DFT results

bare Ru(0001), reaction Ru(dmbd)(CO)3 → Ru(dmbd)(CO)3* (between the inhibitors; Ru(dmbd)(CO)3 = tricarbonyl(2,3-dimethylbutadiene)ruthenium) at a full inhibitor layer of aniline (bound by aniline → C6H6N* + ½ H2; 1.9 per nm²), 1.57 nm² cell, gas at 10 Pa by transition-state theory on r²SCAN+rVV10 (remark: not checked against measurements; from a constrained structure, not a true saddle; the top may be a constrained point on the way into the layer; with estimated vibrations) → log10 of the pre-exponential factor for the reaction from the adsorbed state in s⁻¹ at 250 °C 12.1, log10 of the forward rate constant from the adsorbed state (s⁻¹) at 250 °C 8.4